Simulation summary

C (4H polytype, thickness 10 µm, dopant density 1E+16 cm-3) by Quantum ESPRESSO (PBE) (remark: an upper limit) => log10 of the tunneling current density at breakdown -20 A/cm²